Simulation summary

compound; symmetry; system; method; remark; ΔE for site exchange of a nearby atom pair [eV]
4H-BaRuO3; P63/mmc; Ba and Ru on each other's sites, charge: 0; r²SCAN; ends as another defect, in which an exchanged atom lies far from the site that it was given; 6.64
2H-WSe2; -; Se–W antisite pair, charge: 0; r2SCAN+rVV10; -; 8.52
Co5Ir3; C2/c; Co–Ir antisite pair, charge: 0; r²SCAN; -; -0.08
ZrNiH3; Cmcm; Ni and Zr on each other's sites, charge: 0; r²SCAN; ends as another defect, in which an exchanged atom lies far from the site that it was given; 5.09